DFT results

AuSbAsCl [No. 156] by LDA → density of states within about 0.4 eV of the Fermi level 0.449 states/eV per atom
Sc5PtSb3 [No. 193], on the lattice of Sc5NiSb3 by PBE → mean distance to the nearest neighbour 2.857 Å, mean distance from the Pt site to its 6 nearest neighbours 2.714 Å